{"compound": "short-circuited thin-film capacitor of (001)-oriented P4mm PbZr0.5Ti0.5O3 contacted by the NbO2 planes of two SrNbO3(001) electrodes", "system": "17 cation planes thick, ending in PbO, ordered alloy, cubic perovskite SrNbO3 strained to fit the film, abrupt single-domain model, at the interface that the polarization points toward", "method": "r²SCAN+rVV10", "remark": "not checked against measurements", "2D density of Pb(film)···Sr(electrode) close contacts [per nm²]": 6.3, "shortest distance from a film lead atom to an electrode strontium atom [Å]": 4.08, "average Pb(film)–Sr(electrode) contact distance [Å]": 4.08}